β-Si3N4 [P63/m], C on N's site next to C on Si's site, charge 0, Cs symmetry by HSE06 at r2SCAN's lattice -> mean separation of 3 neighboring nitrogen atoms from the defect's carbon atom closest to nitrogen 1.538 angstrom, bond length r(C–C) in the defect center 1.553 angstrom